Calculated properties

diffusion of the interstitial H in bulk tetragonal MoSi2 by rev-vdW-DF2 (remark: the same calculation in r2SCAN missed its lab check) → migration barrier 0.35 eV
Nb in No. 229, vacancy-assisted Bi migration, substitutional on the Nb site, paired with V_Nb by PBEsol on r2SCAN geometries (remark: not checked against measurements) → migration barrier (in all three dimensions) 0.92 eV, top of the highest hop in which the guest moves (above the lowest guest-vacancy pair) 0.49 eV, solute-vacancy binding energy (positive if they attract) 0.56 eV
diffusion of the pair of substitutional Ag and a vacancy on Al sites in bulk CsCl-type IrAl by DFT (r2SCAN) (remark: not checked against measurements) → migration barrier 2.81 eV
HfC in No. 225, vacancy-assisted W migration, substitutional on the Hf site, paired with V_Hf by RPBE on r2SCAN geometries (remark: not checked against measurements; a lower path may be missing; activation energies built on it missed their lab check) → migration barrier (in all three dimensions) 5.77 eV, top of the highest hop in which the guest moves (above the lowest guest-vacancy pair) 5.77 eV
AlOs in No. 221, vacancy-assisted Na migration, substitutional on the Os site, paired with V_Os by PBEsol on r2SCAN geometries (remark: not checked against measurements; an upper bound; activation energies built on it missed their lab check) → migration barrier (in all three dimensions) 3.06 eV, top of the highest hop in which the guest moves (above the lowest guest-vacancy pair) 0.81 eV
AlV2C in No. 194, interstitial Mo (Mo_{i}) diffusion by optB86b-vdW on r2SCAN geometries (remark: not checked against measurements) → migration barrier (within the (001) plane) 0.76 eV, upper bound on the migration barrier (in all three dimensions) 5.54 eV, solution energy at the highest saddle (against bulk Mo) 5.07 eV
diffusion of the Cu self-interstitial along the Σ5 (310)[001] symmetric tilt grain boundary in θ-CuAl2 by RPBE (remark: not checked against measurements) → migration barrier (along [001]) 1.00 eV, migration barrier (along [1-30]) 1.51 eV, migration barrier in the easiest direction minus the bulk's 0.40 eV, migration barrier in the easiest direction minus the bulk's, plus the segregation energy -0.52 eV
TaC in Fm-3m, Rh migration by the vacancy mechanism, on Ta's site, paired with a vacancy of Ta by PBEsol on r2SCAN geometries (remark: not checked against measurements; activation energies built on it missed their lab check) → migration barrier (in all three dimensions) 4.86 eV, top of the highest hop in which the guest moves (above the lowest guest-vacancy pair) 2.32 eV
ZrSiO4 in I41/amd, Au migration by the interstitial mechanism, path: the lowest for long-range travel along one line, charge -1 by hybrid DFT (HSE06) (remark: not checked against measurements) → migration barrier 0.40 eV
diffusion of the interstitial O along the Σ5 (310)[001] symmetric tilt grain boundary in fluorite CoSi2 by DFT (r2SCAN) (remark: not checked against measurements) → migration barrier (along [001]) 1.77 eV, migration barrier (along [1-30]) 1.45 eV, migration barrier in the easiest direction minus the bulk's 0.29 eV, migration barrier in the easiest direction minus the bulk's, plus the segregation energy -1.21 eV
Ni2Si in No. 62, interstitial Ni (Ni_{i}) by RPBE (remark: the same calculation in r2SCAN missed its lab check on diffusion in compounds; the path runs obliquely to this direction) → migration barrier (along a) 0.28 eV, activation energy of diffusion, formation plus migration (along a, stoichiometric crystal at 300 °C) 3.28 eV
NbSi2 in No. 180, vacancy-assisted vanadium migration, substitutional on the Nb site, paired with V_Nb by PBEsol on r2SCAN geometries (remark: not checked against measurements; an upper bound; activation energies built on it missed their lab check) → migration barrier (along [001]) 4.96 eV, upper bound on the migration barrier (in all three dimensions) 5.08 eV, top of the highest hop in which the guest moves (above the lowest guest-vacancy pair) 4.56 eV
diffusion of the pair of substitutional S and a vacancy on Si sites along the coincidence interface of tetragonal WSi2(110) with Si-terminated 3C-SiC(111), coincidence-site match of 4:9 surface cells, θ = 0.2°, SiC strain -1.7%, -2.5% by DFT (r2SCAN) (remark: this method missed its lab check; an idealized interface) → migration barrier (along [-111]) 2.23 eV, migration barrier (in the plane, perpendicular to [-111]) 2.23 eV, migration barrier in the easiest direction minus the bulk's 0.95 eV, migration barrier in the easiest direction minus the bulk's, plus the segregation energy -0.62 eV
anatase TiO2 in No. 141, interstitial K (K_{i}) diffusion, path: the lowest for long-range travel, charge +1 by DFT (r2SCAN) (remark: not checked against measurements) → migration barrier 0.80 eV, migration volume (positive if pressure raises the barrier) 2.6 Å³, slope of the migration barrier with tensile biaxial strain in the (001) plane -101 meV/%, slope of the migration barrier with tensile strain under uniaxial stress along [100] (minimum over orientations) -211 meV/%, slope of the migration barrier with tensile strain under uniaxial stress along [100] (maximum over orientations) 129 meV/%
RuSi in Pm-3m, Pd migration by the vacancy mechanism, on Si's site, paired with a vacancy of Si by PBEsol on r2SCAN geometries (remark: not checked against measurements; activation energies built on it missed their lab check) → migration barrier (in all three dimensions) 3.20 eV, top of the highest hop in which the guest moves (above the lowest guest-vacancy pair) 3.21 eV
IrO2 in No. 136, interstitial Sn (Sn_{i}) diffusion by DFT (r2SCAN) (remark: not checked against measurements) → migration barrier (along [001]) 0.89 eV, migration barrier (in all three dimensions) 1.94 eV, solution energy at the highest saddle (against bulk Sn) 4.96 eV, energy of the true interstitial above the lowest form, where it takes a host atom's site 0.19 eV, migration barrier as a true interstitial, never resting on a host atom's site 0.70 eV
diffusion of the interstitial O along the coincidence interface of NiAl(110) with O-terminated α-quartz SiO2(0001), matched at 15:8 surface cells, rotated by 30°, SiO2 strained by 2.9% and 0.8% by RPBE (remark: the same calculation in r2SCAN missed its lab check; an idealized interface; some host atoms leave their sites in the lowest form) → migration barrier (along [001]) 2.03 eV, migration barrier (along [1-10]) 2.03 eV, migration barrier in the easiest direction minus the bulk's 1.94 eV, migration barrier in the easiest direction minus the bulk's, plus the segregation energy -1.13 eV
in-plane migration of the substitutional Zn plus Ru-site vacancy pair along the Σ3 (111)[1-10] symmetric tilt boundary of RuAl with the CsCl structure by DFT (r2SCAN) (remark: not checked against measurements) → migration barrier (along [1-10]) 2.62 eV, migration barrier (along [11-2]) 2.62 eV, migration barrier in the easiest direction minus the bulk's 0.30 eV, migration barrier in the easiest direction minus the bulk's, plus the segregation energy -0.76 eV
TiSi2 in No. 63, vacancy-assisted Co migration, replacing titanium, paired with a titanium vacancy, with a < c < b by optB86b-vdW on r2SCAN geometries (remark: not checked against measurements; an upper bound; a lower path may be missing; activation energies built on it missed their lab check) → migration barrier (along [100]) 3.84 eV, upper bound on the migration barrier (within the (010) plane) 4.07 eV, upper bound on the migration barrier (in all three dimensions) 5.68 eV, top of the highest hop in which the guest moves (above the lowest guest-vacancy pair) 2.34 eV
MoP in P-6m2, Cd migration by the interstitial mechanism by PBEsol on r2SCAN geometries (remark: not checked against measurements) → migration barrier (within the (001) plane) 1.21 eV, migration barrier (in all three dimensions) 2.36 eV, solution energy at the highest saddle (against bulk Cd) 9.07 eV, energy of the true interstitial above the lowest form, where it takes a host atom's site 1.00 eV, migration barrier as a true interstitial, never resting on a host atom's site 1.36 eV
ZrSi2 in No. 63, vacancy-assisted W migration, on Zr's site, paired with a Zr vacancy, axes c < a < b by optB86b-vdW on r2SCAN geometries (remark: not checked against measurements; an upper bound; activation energies built on it missed their lab check) → migration barrier (along [100]) 4.74 eV, upper bound on the migration barrier (within the (010) plane) 4.96 eV, top of the highest hop in which the guest moves (above the lowest guest-vacancy pair) 4.36 eV
Ta in No. 229, vacancy-assisted Y migration, substitutional on the Ta site, paired with V_Ta by DFT (r2SCAN) (remark: not checked against measurements) → migration barrier (in all three dimensions) 1.04 eV, top of the highest hop in which the guest moves (above the lowest guest-vacancy pair) 0.22 eV
Ni3Si in Pm-3m, W migration by the interstitial mechanism by PBEsol on r2SCAN geometries (remark: not checked against measurements) → migration barrier (in all three dimensions) 1.77 eV, solution energy at the highest saddle (against bulk W) 6.79 eV
Al3Ni2 in No. 164, vacancy-assisted Zn migration, substitutional on the Al site, paired with V_Al by PBEsol on r2SCAN geometries (remark: not checked against measurements; an upper bound; activation energies built on it missed their lab check) → migration barrier (within the (001) plane) 0.63 eV, upper bound on the migration barrier (in all three dimensions) 1.00 eV, top of the highest hop in which the guest moves (above the lowest guest-vacancy pair) 0.55 eV
TiC in No. 225, interstitial Sb (Sb_{i}) diffusion by RPBE on r2SCAN geometries (remark: not checked against measurements) → migration barrier (in all three dimensions) 4.84 eV, solution energy at the highest saddle (against bulk Sb) 13.86 eV, energy of the true interstitial above the lowest form, where it takes a host atom's site 3.73 eV, migration barrier as a true interstitial, never resting on a host atom's site 1.12 eV
AlRh in No. 221, vacancy-assisted Ag migration, substitutional on the Rh site, paired with V_Rh by optB86b-vdW on r2SCAN geometries (remark: not checked against measurements; an upper bound; activation energies built on it missed their lab check) → migration barrier (in all three dimensions) 3.27 eV, top of the highest hop in which the guest moves (above the lowest guest-vacancy pair) 2.14 eV
W2C in No. 162, vacancy-assisted La migration, substitutional on the W site, paired with V_W by optB86b-vdW on r2SCAN geometries (remark: not checked against measurements; activation energies built on it missed their lab check) → migration barrier (within the (001) plane) 4.30 eV, upper bound on the migration barrier (in all three dimensions) 4.57 eV, top of the highest hop in which the guest moves (above the lowest guest-vacancy pair) 4.04 eV
theta-Al2O3 in C2/m, K migration by the interstitial mechanism, path: the lowest for long-range travel along one line, charge +1 by DFT (PBEsol) (remark: not checked against measurements) → migration barrier 0.72 eV, migration volume (positive if pressure raises the barrier) 3.0 Å³, slope of the migration barrier with tensile biaxial strain in the (001) plane -365 meV/%, slope of the migration barrier with tensile strain under uniaxial stress along [100] -128 meV/%
ZrC in No. 225, vacancy-assisted Mn migration, substitutional on the Zr site, paired with V_Zr by PBEsol on r2SCAN geometries (remark: not checked against measurements; a lower path may be missing; activation energies built on it missed their lab check) → migration barrier (in all three dimensions) 4.68 eV, top of the highest hop in which the guest moves (above the lowest guest-vacancy pair) 4.66 eV
VN in No. 187, vacancy-assisted Ca migration, on the V sublattice, in a pair with one V vacancy by optB86b-vdW on r2SCAN geometries (remark: not checked against measurements; a structure wasn't relaxed in its final electronic state; activation energies built on it missed their lab check) → migration barrier (within the (001) plane) 2.61 eV, upper bound on the migration barrier (in all three dimensions) 2.87 eV, top of the highest hop in which the guest moves (above the lowest guest-vacancy pair) 0.60 eV
Ta2C in No. 164, vacancy-assisted Sc migration, substitutional on the Ta site, paired with V_Ta by DFT (r2SCAN) (remark: not checked against measurements; activation energies built on it missed their lab check) → migration barrier (within the (001) plane) 3.64 eV, upper bound on the migration barrier (in all three dimensions) 6.37 eV, top of the highest hop in which the guest moves (above the lowest guest-vacancy pair) 3.42 eV
Nb2N in No. 162, vacancy-assisted Pd migration, substitutional on the Nb site, paired with V_Nb by PBEsol on r2SCAN geometries (remark: not checked against measurements; activation energies built on it missed their lab check) → migration barrier (within the (001) plane) 3.12 eV, upper bound on the migration barrier (in all three dimensions) 3.22 eV, top of the highest hop in which the guest moves (above the lowest guest-vacancy pair) 1.05 eV